According to DFT-r2SCAN, Ba7Sr2Ag2 in Cm has a crystallographic density Dx of 3.72 g/cm3.